Calculated properties

CuAu-I-type AsGa<sub>2</sub>Sb; SevenNet-l3i5 (machine-learned potential); elastic constant C44 27.72 GPa; Poisson's ratio (Hill average) 0.292; Vickers hardness (empirical estimate) 3.528 GPa; longitudinal speed of sound in a polycrystal 3.895 km/s; transverse speed of sound in a polycrystal 2.111 km/s; elastic Debye temperature 234.9 K
rhombohedral Co<sub>2</sub>Ni<sub>2</sub>Pt [#166]; EAM (force field); elastic constant C44 57.83 GPa
cubic cesium trichlorostannate; DFT (PBEsol); elastic constant C44 5.67 GPa; Poisson's ratio (Hill average) 0.317; longitudinal speed of sound in a polycrystal 3.371 km/s; transverse speed of sound in a polycrystal 1.746 km/s; elastic Debye temperature 181.1 K
hexagonal GeSn [#186]; DFT-LDA; elastic constant C44 26.71 GPa
tetragonal Mn<sub>2</sub>PdRh [#123]; PET-OMat-S (machine-learned potential) (remark: not the ground state); elastic constant C44 85.42 GPa; Poisson's ratio (Hill average) 0.279; longitudinal speed of sound in a polycrystal 4.874 km/s; transverse speed of sound in a polycrystal 2.699 km/s; elastic Debye temperature 365.6 K
3C-germanium carbide; GFN1-xTB (tight binding); elastic constant C44 132.7 GPa; Poisson's ratio (Hill average) 0.222; Vickers hardness (empirical estimate) 16.38 GPa; longitudinal speed of sound in a polycrystal 7.323 km/s; transverse speed of sound in a polycrystal 4.379 km/s; elastic Debye temperature 622.9 K
rhombohedral Ag<sub>2</sub>NbO<sub>6</sub>Ta [#146]; MACE-MPA-0 (machine-learned potential); elastic constant C44 29.48 GPa; Poisson's ratio (Hill average) 0.357; longitudinal speed of sound in a polycrystal 4.782 km/s; transverse speed of sound in a polycrystal 2.255 km/s; elastic Debye temperature 323.9 K
tetragonal InN<sub>2</sub>Sc [#123]; PET-MAD-S 1.6 (machine-learned potential); elastic constant C44 134.8 GPa; Poisson's ratio (Hill average) 0.235; longitudinal speed of sound in a polycrystal 7.456 km/s; transverse speed of sound in a polycrystal 4.386 km/s; elastic Debye temperature 632.5 K
ZrCoP [F-43m]; WC; elastic constant C44 82.61 GPa; Poisson's ratio (Hill average) 0.289; longitudinal speed of sound in a polycrystal 6.721 km/s; transverse speed of sound in a polycrystal 3.661 km/s; elastic Debye temperature 492.9 K
trigonal MgGeN<sub>2</sub> (magnesium germanium nitride) [#156]; DFT (PBE); elastic constant C44 55.65 GPa; Poisson's ratio (Hill average) 0.268; longitudinal speed of sound in a polycrystal 7.246 km/s; transverse speed of sound in a polycrystal 4.079 km/s; elastic Debye temperature 585.2 K
trigonal Cd<sub>5</sub>S<sub>5</sub>SeZn [#157]; PET-OMat-S (machine-learned potential); elastic constant C44 16.69 GPa; Poisson's ratio (Hill average) 0.343; longitudinal speed of sound in a polycrystal 4.085 km/s; transverse speed of sound in a polycrystal 2.000 km/s; elastic Debye temperature 226.6 K
cubic HfPtSi [#216]; LAK; elastic constant C44 89.02 GPa; Poisson's ratio (Hill average) 0.309; longitudinal speed of sound in a polycrystal 4.760 km/s; transverse speed of sound in a polycrystal 2.502 km/s; elastic Debye temperature 312.7 K